With r²SCAN+SOC, we obtain for PtV5 [Cmmm] an electronic density of states near the Fermi level (within about 0.2 eV) of 0.799 states/eV per atom.

Calculations on MnCrCaP2 [I-4m2] (+1.5% biaxial strain parallel to (100)) with r2SCAN yield an electronic density of states near the Fermi level (within about 0.2 eV) of 0.501 states/eV per atom, a spin polarization around the Fermi energy of -26.67 % and a maximum local spin moment of 2.677 μB.

Calculations on Al3Cu3Rh2 [P-62m] with HSE06 yield an electronic density of states near the Fermi level (within about 0.2 eV) of 0.220 states/eV per atom.

With MS-B86bl, we obtain for CuRhTe4 [P2/m] (under uniaxial strain of -0.8% in the [100] direction) an electronic density of states near the Fermi level (within about 0.2 eV) of 0.338 states/eV per atom.

With r2SCAN, we obtain for ZnPd5As [P4/mmm] (using the Pd5ZnP cell parameters) an electronic density of states near the Fermi level (within about 0.2 eV) of 0.340 states/eV per atom.

Calculations on Mo3Nb5 [P4/mmm] (+1% biaxial strain parallel to (100)) with r²SCAN+D3(BJ)-ATM yield an electronic density of states near the Fermi level (within about 0.2 eV) of 0.779 states/eV per atom, an energy relative to the unstrained structure of 4.578 meV atom⁻¹ and a mean in-plane stress σ_∥ (positive = tensile) of 4.051 GPa.

Calculations on LaMg4Si3 [P4/mmm] (using the Mg4LaGa3 cell parameters) with r2SCAN yield an electronic density of states near the Fermi level (within about 0.2 eV) of 0.326 states/eV per atom.

With r2SCAN, we obtain for Ba2N2H [C2/c] (+2% biaxial strain parallel to (001)) an electronic density of states near the Fermi level (within about 0.2 eV) of 0.372 states/eV per atom, an energy relative to the unstrained structure of 2.111 meV atom⁻¹ and a mean in-plane stress σ_∥ (positive = tensile) of 0.824 GPa.

With PBEsol, we obtain for Cu2AsTe [P-6m2] (using the Pd2AsTe cell parameters) an electronic density of states near the Fermi level (within about 0.2 eV) of 0.553 states/eV per atom, an avg. Fermi velocity v_F of 6.886 10⁵ m/s, a Drude ħω_p (rms average over x, y and z) of 7.032 eV, a basal-plane Drude plasma energy ħω_p of 6.454 eV, a c-axis Drude plasma frequency of 8.064 eV and a direction-averaged ρλ of 8.433 10⁻¹⁶ Ω m².

Calculations on Co4RhTa [F-43m] with PBEsol yield an electronic density of states near the Fermi level (within about 0.2 eV) of 1.616 states/eV per atom, a spin polarization around the Fermi energy of -62.57 %, a G_VRH of 101.9 GPa, an E_VRH of 268.9 GPa, a C11 of 379.8 GPa and a C12 of 182.0 GPa.

Calculations on RbBaAgVSe4 [I-4] with MGGAC yield an electronic density of states near the Fermi level (within about 0.2 eV) of 0.132 states/eV per atom, a spin polarization around the Fermi energy of 98.77 % and a maximum local spin moment of 1.209 μB.

With HSE06, we obtain for MoTi3Si2 [Fmm2] (under uniaxial strain of +1% in the [010] direction) an electronic density of states near the Fermi level (within about 0.2 eV) of 0.577 states/eV per atom, an energy relative to the unstrained structure of 1.364 meV atom⁻¹ and a longitudinal stress in uniaxial tension (+) or compression (−) of 2.881 GPa.